DFT results

| Crystal | Space group | Case | Functional | Remark | Result |
|---|---|---|---|---|---|
| Ba5Ta4O15 | P-3m1 | Bi substituting for Ta (3-fold site), 1 in 4 | LDA | doubtful: it includes the strain energy of another functional's geometry | substitution energy E_sub 8.28 eV |
| NbS4W | R3m, no. 160 | - | r²SCAN-L | - | density of states within about 0.4 eV of the Fermi energy 0.368 states/eV per atom |
| BaCu4Se3 | Cmcm | Bi substituting for Se (6-fold site), 1 in 12 | r²SCAN+SOC | doubtful: it includes the strain energy of another functional's geometry | substitution energy E_sub 1.67 eV |
| Au4Fe | - | (101) film, ~8 Å thick ({551} of the parent cubic lattice), outermost Au replaced by Cu | LDA | - | workfunction 5.05 eV |